DFT results

Calculations on chlorine transfer from adsorbed SiCl<sub>3</sub>N(C(CH<sub>3</sub>)(NCH<sub>3</sub>))(CH<sub>3</sub>) to the Co/Si-terminated CoSi<sub>2</sub>(110) surface leaving adsorbed SiCl<sub>2</sub>N(C(CH<sub>3</sub>)(NCH<sub>3</sub>))(CH<sub>3</sub>) with r²SCAN+rVV10//rev-vdW-DF2 (remark: the same calculation in rev-vdW-DF2 missed its lab check; a lower, chelated state may have been missed; the saddle is mainly another motion than the bond's breaking) yield an activation energy from the adsorbed reactant of 0.33 eV.